| Crystal | Symmetry | Case | Functional | Remark | Base-10 logarithm of the solid solubility of fluorine at 100 °C in atoms per matrix atom | Base-10 logarithm of the solid solubility of fluorine at 400 °C in atoms per matrix atom | Base-10 logarithm of the solid solubility of fluorine at 800 °C in atoms per matrix atom |
|---|---|---|---|---|---|---|---|
| titanium disilicide | Fddd, orthorhombic | interstitial F (F$_\text{i}$), HF and H$_{2}$ partial pressures of 1 bar each, compound formation neglected | RPBE on rescaled r2SCAN geometries | not checked against measurements | -44.9 | -26.8 | -18.3 |
| Ru | P63/mmc | interstitial F, under 1 bar of F2, if no compound forms | r2SCAN+rVV10 on rescaled r2SCAN geometries | not checked against measurements | -47.5 | -28.3 | -19.4 |